r2SCAN gives zinc germanate (#122) a Debye mean of the sound speeds of 3.06 km/s, a highest sound speed in any direction of 6.18 km/s, a lowest sound speed in any direction of 1.99 km/s, an acoustic impedance of a polycrystal of 30.4 MRayl and a least lattice thermal conductivity at 300 K by Cahill's model of 1.03 W/(m K).
r2SCAN predicts that LaNi4Cd (Cmmm) has a formation energy of -0.20 eV/atom.
r²SCAN+rVV10 gives ordered CsI0.25Br0.75 (#123) a volume of 40.7 Å³/atom.
r2SCAN predicts that CoAl3O6 (cobalt aluminum oxide) (#3) has a theoretical gap's slope with the logarithm of the volume of -1.70 eV, a gap's slope with pressure of 6.5 meV per GPa and a theoretical least direct gap's slope with the logarithm of the volume of -1.47 eV.